First-principles data

formula & system & method & remark & intrinsic E$_c$ from the steepest slope of the path (forward) [MV/cm] & intrinsic E$_c$ from the steepest slope of the path (backward) [MV/cm] \\
\hline
Hf$_{0.5}$Zr$_{0.5}$O$_2$:Mg (Pca2₁, 3.12% cation-site substitution, 1.56% of O sites vacant for charge balance) & (111) epitaxial film, biaxial strain of +2%, alloy modelled by one Zr$_{16}$Hf$_{15}$MgO$_{63}$ SQS, spatially uniform switching via a tetragonal structure & DFT (LDA) & the same calculation in r2SCAN+rVV10 missed its lab check; real films switch at far lower fields & 9.6 & 5.8 \\
wurtzite AlN with 16.7% B on the cation sublattice & (0001) film, +1% biaxial strain, Al$_{40}$B$_8$N$_{48}$ SQS cell, homogeneous polarization switching via the h-BN-like structure & r2SCAN+rVV10 & this method missed its lab check; real films switch at far lower fields & 35.0 & 34.5 \\
polar orthorhombic (space group No. 29, Pca2_1) HfO$_2$ containing Mo on 12.5% of cation sites and compensating cation-site vacancies on 6.25% of cation sites & σ = 0, one Hf$_{26}$Mo$_4$O$_{64}$ SQS supercell, coherent polarization reversal with polar/spacer layer exchange & DFT-PBEsol & the same calculation in r2SCAN+rVV10 missed its lab check; real films switch at far lower fields & 12.1 & 6.5 \\
Ge-doped polar orthorhombic (Pca2_1) ZrO$_2$ with Ge on 6.25% of cation sites, the dopants filling adjacent cation planes normal to the polar phase's c axis in turn & stress-free Zr$_{30}$Ge$_2$O$_{64}$ supercell, uniform polarization switching through the Pbcm phase, oxygen passing through the cation planes & r2SCAN+rVV10 & this method missed its lab check; real films switch at far lower fields & 15.3 & 15.2 \\